- Cs2 H2 Te1 (C2/c): HSE06 d_min(Cs–first shell) 3.660 Å, longest Cs–neighbour distance in the first coordination sphere 4.602 Å
- Al1 Cs1 S2 (C2/c): HSE06 d_min(Cs–first shell) 3.715 Å, longest Cs–neighbour distance in the first coordination sphere 3.800 Å